Simulation summary

When Si on La's site next to interstitial O in hexagonal La2O3 (space group P-3m1) (charge +2, spin 1/2, about Cs symmetry, nucleus: La with 7 O at 2.34 to 2.77 Å, 4.77 Å from the atom with the most spin) is calculated with DFT-HSE06 (remark: the isotropic part lacks core polarization), the ¹³⁹La A-tensor principal component (smallest in magnitude) is 3.44 MHz, the intermediate-magnitude principal value of the ¹³⁹La hyperfine tensor is 3.55 MHz and the largest-magnitude principal value of the ¹³⁹La hyperfine tensor is 5.77 MHz.